DFT results

vdW-DF-C09 gives Li2PdS2 (Cmc21, #36) a calculated smallest direct gap of 1.276 eV.